DFT results

compound & space group & theory & result \\
\hline
C6H8MnO4S2 & P21212 & r2SCAN+rVV10 shifted to the HSE06 gap & direct absorption onset at α = 1 μm⁻¹ 5.08 eV; computed onset energy in excess of the band gap E$_{g}$ 0.20 eV; direct absorption onset at α = 10 μm⁻¹ 6.51 eV; direct contribution to the absorption coefficient at 589 nm 0.00 per μm; ideal solar cell efficiency for a 0.5 μm thick absorber with direct absorption only 0.0 % \\
K2LiPS4 & Fddd & r2SCAN+rVV10 & conduction-band effective mass 1.60 m0 \\
CrPd$_{9}$Sn$_{2}$ & P4/mmm & r²SCAN & logarithmic volume derivative of the magnetic moment 0.69; bulk modulus (K) 166 GPa \\
VMoRh$_{6}$ & P$\bar{6}$m2 & r²SCAN & mean Bader atomic volume of vanadium 9.2 Å3; mean Bader atomic volume of molybdenum 12.3 Å3; mean Bader atomic volume of rhodium 14.7 Å3 \\